DFT results

Within HSE06 hybrid DFT, trigonal MoTa5 (P-3m1) is found to have a density of states within about 0.2 eV of the Fermi energy of 0.751 states/eV per atom.
Within HISS, orthorhombic GaInZn2 (Pmma) is found to have a density of states within about 0.2 eV of the Fermi energy of 0.295 states/eV per atom.
Ba2Ag4Sn3P (P-4m2) was studied in GAM, where its density of states within about 0.2 eV of the Fermi energy equals 0.464 states/eV per atom.
trigonal Co5NiPd4 (P3m1) (+2% [1-100] uniaxial strain) was studied in OFR2, where its density of states within about 0.2 eV of the Fermi energy equals 0.963 states/eV per atom, its spin polarization around the Fermi energy equals -68.83 % and its largest on-site spin moment equals 1.986 Bohr magnetons.
Within r2SCAN meta-GGA, FeIr6Cu (P4/mmm) is found to have a density of states within about 0.2 eV of the Fermi energy of 1.011 states/eV per atom, a spin polarization around the Fermi energy of 0.94 % and a largest on-site spin moment of 3.224 Bohr magnetons.
tetragonal AsCaCuF (P4/nmm) was studied in HSEsol (remark: doubtful), where its density of states within about 0.2 eV of the Fermi energy equals 0.216 states/eV per atom.
Ti4FeAl2O (P-3m1) was studied in PBEsol+SOC, where its density of states within about 0.2 eV of the Fermi energy equals 0.672 states/eV per atom, its largest on-site spin moment equals 0.212 Bohr magnetons and its maximum absolute m_orb over all atomic sites equals 0.002 Bohr magnetons.
Within DFT-LDA, cubic CuTa (Pm-3m) is found to have a density of states within about 0.2 eV of the Fermi energy of 0.505 states/eV per atom, a Fermi velocity averaged over the Fermi surface of 3.799 10⁵ m/s, a modulus of rigidity (Hill average) of 35.51 GPa, a Young's modulus (Voigt–Reuss–Hill average) of 101.0 GPa, an elastic stiffness constant C11 of 233.0 GPa and an elastic stiffness constant C12 of 211.1 GPa.
tetragonal Nb3Ni4 (I4/mmm) (in the Nb3Pt4 lattice) was studied in DFT (PBEsol), where its density of states within about 0.2 eV of the Fermi energy equals 0.756 states/eV per atom.
AlB2-type NbB2 (P6/mmm) (+1.5% shear strain between [11-20] and [0001]) was studied in optPBE-vdW, where its density of states within about 0.2 eV of the Fermi energy equals 0.370 states/eV per atom, its Fermi velocity averaged over the Fermi surface equals 7.792 10⁵ m/s, its E_strain equals 1.439 meV atom⁻¹ and its shearing stress (τ) equals 3.223 GPa.
tetragonal AlCo2GaPd2Ti2 (P-4m2) (in the Mn2Co2Pd2GaAl lattice) was studied in r2SCAN meta-GGA, where its density of states within about 0.2 eV of the Fermi energy equals 0.346 states/eV per atom, its spin polarization around the Fermi energy equals 45.17 % and its largest on-site spin moment equals 1.577 Bohr magnetons.
Within r2SCAN meta-GGA, tetragonal HfScSn (P4/nmm) is found to have a density of states within about 0.2 eV of the Fermi energy of 0.547 states/eV per atom.
trigonal Mo4Ti5 (P-3m1) was studied in r2SCAN meta-GGA, where its density of states within about 0.2 eV of the Fermi energy equals 1.083 states/eV per atom, its modulus of rigidity (Hill average) equals 46.34 GPa, its Young's modulus (Voigt–Reuss–Hill average) equals 126.9 GPa, its elastic stiffness constant C11 equals 223.6 GPa, its elastic stiffness constant C12 equals 129.8 GPa and its elastic stiffness constant C13 equals 122.2 GPa.
Within optB86b-vdW, tetragonal CaN2Ta (I4_1/amd) is found to have a density of states within about 0.2 eV of the Fermi energy of 0.314 states/eV per atom.
Within r2SCAN meta-GGA, orthorhombic BaCuP2Sr (Cmc2_1) ((001)-plane biaxial strain: +1%) is found to have a density of states within about 0.2 eV of the Fermi energy of 0.584 states/eV per atom, an E_strain of 1.183 meV atom⁻¹ and an average of the two in-plane principal stresses (tension taken as positive) of 0.734 GPa.
Within OFR2, 1T-S2Ta is found to have a density of states within about 0.2 eV of the Fermi energy of 0.526 states/eV per atom and a Fermi velocity averaged over the Fermi surface of 5.075 10⁵ m/s.
rock-salt CTa was studied in DFT-LDA, where its density of states within about 0.2 eV of the Fermi energy equals 0.318 states/eV per atom and its Fermi velocity averaged over the Fermi surface equals 9.368 10⁵ m/s.
Within BLYP, cubic Ba2CuIrO6 (Fm-3m) is found to have a density of states within about 0.2 eV of the Fermi energy of 1.241 states/eV per atom.
Within HSE06 hybrid DFT, tetragonal TaV7 (I4/mmm) (at 4 gigapascals) is found to have a density of states within about 0.2 eV of the Fermi energy of 1.232 states/eV per atom.
Within DFT (PBEsol), trigonal Ag3Pt4Rh (P3m1) (remark: doubtful) is found to have a density of states within about 0.2 eV of the Fermi energy of 1.215 states/eV per atom and a largest on-site spin moment of 0.433 Bohr magnetons.
Within r2SCAN meta-GGA, tetragonal La3N2Pb (I4/mmm) is found to have a density of states within about 0.2 eV of the Fermi energy of 0.502 states/eV per atom.
monoclinic In3S4 (C2/m) was studied in DFT-LDA, where its density of states within about 0.2 eV of the Fermi energy equals 0.182 states/eV per atom.
orthorhombic Mo2Ta3W3 (Cmm2) was studied in r²SCAN+SOC, where its density of states within about 0.2 eV of the Fermi energy equals 0.600 states/eV per atom.
hexagonal Au2Fe3Ho (P6/mmm) (in the HoFe3Cu2 lattice) was studied in PBEsol+U, where its density of states within about 0.2 eV of the Fermi energy equals 0.925 states/eV per atom, its spin polarization around the Fermi energy equals -26.46 % and its largest on-site spin moment equals 3.807 Bohr magnetons.